According to DFT-PBEsol, S substituting for Ru at the Σ7 (321)[-111] symmetric tilt grain boundary in CsCl-type RuAl (one solute atom per 1.00 nm²) (remark: not checked against measurements) has a segregation energy at the most stable site, relative to a substitutional site in bulk RuAl (negative = favorable segregation) of -1.45 eV.